First-principles data

[r2SCAN+rVV10] bare NiSi(010), in the setting Pnma, whose b is the shortest axis, I atom (bonded to 2 Ni of the surface) of reacted SiH2I2 (split into SiH2 (on Ni and Si), I (on Ni) and I (on Si)), coverage 0.89 per nm² (remark: the thin slab distorts; the surface is metastable, as it has a lower form; other products may be lower): d_min(I_ads–Ni_surf) = 2.61 Å, I-Ni bond length to surface (max) = 2.72 Å, height h above the top non-H atom of the adsorbate-free slab = 2.1 Å